With HSE06@PBE, we obtain for a two-dimensional structure of boron nitride an ionization energy of 6.63 eV.
With DFT-PBE, we obtain for Ba3HfZrSnO9 [Amm2] a volumetric mass density of 7.020 g/cc, an avg. NN distance r_NN of 2.269 Å, a lattice constant a of 4.220 Å, a cell length b of 5.941 Å, a unit cell dimension c of 17.82 Å and an average of the 6 shortest interatomic distances from the Hf site of 2.098 Å.